First-principles data

| crystal | symmetry | system | theory | surface energy [J/m2] |
|---|---|---|---|---|
| HfCoAl2 | No. 63 | (010) slab, spin-restricted | r²SCAN | 2.14 |